[harmonic transition-state theory on r²SCAN+rVV10//rev-vdW-DF2] dissociation of adsorbed CH3OH into adsorbed CH3O and H on Ru(10-15) with 1.8 preadsorbed ethylbenzene molecules per nm², 1.69 nm² cell, PhEt: ethylbenzene (remark: the same calculation in rev-vdW-DF2 missed its lab check on clean surfaces' barriers): log10 of the forward rate constant in s⁻¹ (200 °C) = 10.2, log10 of the forward rate constant in s⁻¹ (300 °C) = 10.6, log10 of the forward rate constant in s⁻¹ (400 °C) = 10.9, log10 of the backward rate constant in s⁻¹ (300 °C, per site at unit coverages) = -0.4
[r²SCAN] Rh [Fm-3m], under a constant hydrostatic pressure of 4 GPa, in tension along [111], other stresses relaxed, stress and strain counted from the hydrostatic state (remark: not checked against measurements; run without spin, though a magnetic state lies lower at the highest stress; approximate; only a few wavevectors were tested): true stress at the first instability (by a soft phonon) = 32.6 GPa, engineering tensile strain at the first instability = 9.2 %
[r²SCAN] cubic RhAl (rhodium aluminide) [Pm-3m], Zr diffusion via vacancies, substitutional on the Al site, paired with V_Al (remark: this method missed its lab check): activation energy of diffusion at a fixed vacancy concentration = 2.26 eV
[HSE06 ΔSCF] pseudomorphic Al0.25Ga0.75As on GaAs(001), As atom (bonded to 1 Al at 2.43 Å and 3 Ga at 2.45 to 2.46 Å; 4.0 Å from the defect's centre; 4.9 Å into the Al0.25Ga0.75As from the interface) at Ga on As's site (charge 0; spin moment 2 μB; 4.9 Å into the Al0.25Ga0.75As from the interface) in a stack (remark: atoms' shifts narrowly missed their lab check; one small model of the interface; the alloy is an ordered stand-in; the mean of any spin-split line; includes this model's interface dipole): core-level As 3d binding-energy shift (relative to the mean line inside the GaAs without the defect) = -0.20 eV
[HSE06-D3(BJ)//r²SCAN+rVV10 with a CCSD(T) cluster correction] (100) surface of Si0.5Ge0.5 whose dimers each carry OH on silicon and H on germanium, on alternate sides of the row, etch step (*GeH)(*Si)2Si(OH) + HBr(g) → (*GeH)(*Si)2SiBr + H2O(g) (HBr replacing OH), attack on the 1.66 Å bond of Si, initial distances to O, Si, Si and Ge of 1.66, 2.35, 2.36 and 2.47 Å respectively, 1.22 nm² slab cell (remark: not checked against measurements; one random arrangement of the alloy): adsorption energy before reaction (negative if bound) = -0.39 eV, reaction energy (from the separated reactants to the separated products) = -0.36 eV, reaction energy (from the separated reactants to the adsorbed products, before desorption) = -0.70 eV, desorption energy of the gaseous product = 0.34 eV
[LAK ΔSCF on r²SCAN geometries] amorphous InGaO_x (In/Ga = 1/1), metal with a share of the trapped electrons at interstitial H (charge -1; with two electrons trapped on metals) (remark: not checked against measurements; a learned potential made the glass; some sites may ionize in a larger cell; some sites aren't minima in HSE06; most sites include a lasting rearrangement of the glass; most sites are probably less stable than at charge +1): scatter (1σ) of the core-level In 3d binding-energy shift (over 47 sites where that is In) = 0.26 eV
[r²SCAN] InP (indium phosphide) [F-43m], periodically ordered alloy containing 1 As_P per 8 P lattice sites, charge-neutral In8P7As cell with F-43m symmetry, under [111] uniaxial tensile stress, remaining stresses zero: strain energy (at 15% tensile strain) = 169.5 meV/atom, strain energy (at 16.4% tensile strain) = 195.3 meV/atom, strain energy (at 17.5% tensile strain) = 217.2 meV/atom, strain energy (at 18.8% tensile strain) = 240.7 meV/atom, strain energy (at 20% tensile strain) = 263.1 meV/atom
[r²SCAN ΔSCF on r²SCAN+rVV10 geometries] clean Ta(110), C atom (bonded to 3 H and Si; one of 2 alike) of intact adsorbed SiMe2(NMe2)2, coverage = 0.81/nm2 (remark: its lab check passed, but had no case like this; at best metastable, as a reacted form is lower): core-level C 1s binding energy (from the Fermi level, calibrated to one measured line) = 284.66 eV
[r²SCAN+rVV10//rev-vdW-DF2] the reaction Al(C2H5)F2* → Al(C2H5)F* + F* on Al-terminated D023-ZrAl3(110) (remark: the same calculation in rev-vdW-DF2 missed its lab check): activation barrier from the adsorbed reactant = 0.54 eV, energy of the transition state relative to the gas-phase reactant = -1.79 eV
[harmonic transition-state theory on r²SCAN+rVV10//rev-vdW-DF2] reaction Al(CH3CH(CH2)CH3)2(hfac)* → Al(CH3CH(CH2)CH3)(hfac)* + CH3CH(CH2)CH3* on Al/Cu-terminated η2-CuAl(001) (axes b < c < a), hfac: hexafluoroacetylacetonate (remark: the same calculation in rev-vdW-DF2 missed its lab check on barriers; an earlier saddle may be higher): log10 of the forward rate constant in s⁻¹ (200 °C) = 10.9, log10 of the forward rate constant in s⁻¹ (300 °C) = 11.2, log10 of the forward rate constant in s⁻¹ (400 °C) = 11.4, log10 of the backward rate constant in s⁻¹ (300 °C, per site at unit coverages) = 3.8, log10 of the reaction probability per collision from the gas (300 °C) = 0.0
[PBEsol ΔSCF on r²SCAN+rVV10 geometries] hydroxylated monoclinic ZrO2(-111), with 4.5 bridging OH per nm², C atom (bonded to 3 H and C; one of 2 alike) of intact adsorbed acetylacetone (enol), coverage 0.75 per nm² (remark: not checked against measurements; at best metastable, as a reacted form is lower; a bond of the surface opens): core-level C 1s binding-energy shift (relative to C bonded to 3 H and C in gaseous Hacac, a mean over 2 such atoms) = -1.30 eV
[r²SCAN+rVV10] wurtzite Al0.75Sc0.25N co-doped with Mg (8.33% of cation sites) and Si (8.33% of cation sites), no applied stress, one quasirandom Al28Sc12Si4Mg4N48 supercell, single-domain homogeneous reversal by way of the h-BN-type structure: mean travel of the anions relative to the cations = 1.067 Å, effective charge of an anion over its travel = -3.03 e